Computed values

With r²SCAN, we obtain for NbZrSi (P4/nmm) a real part ε1 of the complex permittivity for 633 nm light of 3.1 and an imaginary permittivity ε″ at 633 nm of 20.